{"formula": "the gas-phase silylation SiH3N(CH3)2 + Si2Cl6 → CH3N(CH3)SiH2SiCl3 + SiHCl3", "xc": "ωB97M-V//ωB97X-D3(BJ)", "remark": "not checked against measurements", "reaction enthalpy at 298 K [kJ/mol]": -11.9, "Gibbs energy of reaction at 100 °C and 1 bar [kJ/mol]": -14.4, "Gibbs energy of reaction at 200 °C and 1 bar [kJ/mol]": -15.1, "Gibbs energy of reaction at 300 °C and 1 bar [kJ/mol]": -15.9, "Gibbs energy of reaction at 400 °C and 1 bar [kJ/mol]": -16.7}
{"formula": "gas-phase reaction RhCp(CO)2 + CH₃SH = Rh(CH₃S)(CO)₂ + CpH", "xc": "ωB97M-V//ωB97X-D3(BJ)", "remark": "this method missed its lab check on transition metals' reaction enthalpies", "reaction enthalpy at 298 K [kJ/mol]": 103.1, "Gibbs energy of reaction at 100 °C and 1 bar [kJ/mol]": 103.7, "Gibbs energy of reaction at 200 °C and 1 bar [kJ/mol]": 103.8, "Gibbs energy of reaction at 300 °C and 1 bar [kJ/mol]": 104.1, "Gibbs energy of reaction at 400 °C and 1 bar [kJ/mol]": 104.4}
{"formula": "the gas-phase protolysis Ti(OH)2Br2 + H2O → Ti(OH)3Br + HBr", "xc": "CCSD(T)//ωB97X-D3(BJ)", "remark": "the same calculation in ωB97M-V missed its lab check on transition metals' reaction enthalpies", "reaction enthalpy at 298 K [kJ/mol]": 22.8}
{"formula": "ligand-exchange pathway from Si(CH₃)₃(OCH₃) + Al(CH₃)₃ to Si(CH₃)₄ + Al(CH₃O)(CH₃)₂ in the gas phase", "xc": "CCSD(T)//ωB97X-D3(BJ)", "remark": "not checked against measurements", "reaction enthalpy at 298 K [kJ/mol]": -38.1}